Computed values

O vacancy near the interface of an amorphous Al₂O₃ layer on a WSe₂ monolayer, 4-coordinated site (all Al) in amorphous Al₂O₃, 5.8 Å away from interface 1; TASK (remark: one site in one model; a metastable level in HSE06; the same calculation in HSE06 missed its lab check); CTL (+1/0) referenced to the VBM of single-layer WSe₂: 1.17 eV